Task: estimate the collision-limit rate theory on r²SCAN-D4//ωB97X-D3(BJ) result for gas-phase abstraction from Al(C2H5)3 by atomic bromine to form Al(CH3CH)(C2H5)2 and HBr (remark: no saddle was found, and the real rate may be far lower; the pair may be trapped as a complex).
Answer: upper bound on log10(k∞/cm³ molecule⁻¹ s⁻¹) at 100 °C -9.5, upper bound on log10(k∞/cm³ molecule⁻¹ s⁻¹) at 200 °C -9.5, upper bound on log10(k∞/cm³ molecule⁻¹ s⁻¹) at 300 °C -9.4 and upper bound on log10(k∞/cm³ molecule⁻¹ s⁻¹) at 400 °C -9.4

Task: estimate the LAK on r²SCAN geometries result for an O atom (bonded to 1 In, 1 Ga and 1 Zn; 3.71 Å from the defect) at interstitial H (charge -1; as H on metal; nearest metals In at 1.8 Å, Ga at 1.9 Å, Ga at 2.3 Å, In at 2.6 Å and Ga at 3.7 Å) in In-Ga-Zn oxide (amorphous, 3:2:1 metal atomic ratio) (remark: such values missed their lab check; a learned potential made the glass; usually not the lowest form at this charge; includes a lasting rearrangement of the glass).
Answer: NQCC C_Q for ¹⁷O 2.09 MHz

Task: estimate the r2SCAN result for the vacancy-Mg pair (V_Si–Mg_Si) in 4H-silicon carbide (ground-state configuration in each charge state) (remark: the spin is unsure; not checked against measurements).
Answer: ΔV_rel (q = +1, EF = EV) 9.0 Å3, trace of the relaxation volume tensor for q = +1, EF at the CBM 9.4 Å3, ∂E^f/∂ε_biax, (001) plane, tensile ε > 0, q = +1, EF = VBM -187 meV/%, dE_f/dε for uniaxial stress ∥ [100] (ε > 0 in tension, q = +1, EF = E_VBM, min. over orientations) -124 meV/% and max ∂E_form/∂ε for [100] uniaxial stress, tension positive, maximum taken over orientations, charge state q = +1, εF = VBM 23 meV/%

Q: What does r²SCAN+rVV10 on rescaled r²SCAN geometries give for Br at a vacancy trap site in tantalum metal (Im-3m, No. 229) (equilibrium vacancies, 1 bar Br2, compound formation excluded) (remark: not checked against measurements)?
A: The log10 of the equilibrium concentration of dissolved Br in atoms per host atom at 100 °C is -28.2, the log10 of the equilibrium concentration of dissolved Br in atoms per host atom at 400 °C is -16.9 and the log10 of the equilibrium concentration of dissolved Br in atoms per host atom at 800 °C is -11.6.